HBO2 in Cc, No. 9
functional: r²SCAN
hydrostatic piezoelectric coefficient d_h: 11.6 pC/N
maximum shear piezoelectric coefficient: 18.8 pC/N
k²_max (thickness-shear mode): 16.0 %
thin-film sensor figure of merit (FOM) under substrate clamping: 12.2 GV/m

DySF in P4/nmm
functional: an optimally tuned hybrid
remark: 4f levels left out
calculated electronic band gap: 2.72 eV

Sn2Mg7Sb2 in Fd-3m, No. 227, temperature: 300, bands: hse06, carriers: electrons, doping: 19
functional: strained cells' stresses (r2SCAN+rVV10)
input longitudinal modulus for the AMSET calculation: 87 GPa

W2Sr3O9 in C2, No. 5
functional: r2SCANh
formation energy per atom: -2.89 eV per atom

Li2BiSbSe4 in Imma
functional: r2SCAN+rVV10
formation energy per atom: -0.77 eV per atom

Pd5PmP in P4/mmm, No. 123
functional: a learned potential, quasi-harmonic to first order, on a structure that the potential relaxed and DFT didn't
α_c (300 K, MLIP): 10.2 ppm/K

BiSn4 in R-3m, No. 166
functional: r²SCAN
cell volume per atom: 29.8 Å^3/atom

CuNi4Ti4ScGe5 in Imm2, No. 44, temperature: 300
functional: r²SCAN
κ_L,c(300 K) from DFT (r2SCAN) + phonon BTE: 10.99 W/mK
increase in κ_L from natural abundance to isotopically pure at 300 K in r2SCAN: 7.9 %